Task: estimate the r2SCAN+rVV10 with HSE06 band edges result for O on Bi's site in SrMg2Bi2 (space group P-3m1) (in the growth that favours it most).
Answer: formation energy with Fermi level at valence band top (charge +1) 2.19 eV, formation energy with Fermi level at valence band top (charge 0) 2.81 eV and formation energy with Fermi level at valence band top (charge -1) 3.84 eV

Task: estimate the r2SCAN with HSE06 band edges result for O(N) in Al3N4Y (space group Cm, #8) (Wyckoff position 2a at (0.57, 0, 0.27), chemical potentials most favourable to the defect) (remark: further charges may be stable).
Answer: formation energy with Fermi level at valence band top (charge +1) -2.64 eV and formation energy with Fermi level at valence band top (charge -1) 4.53 eV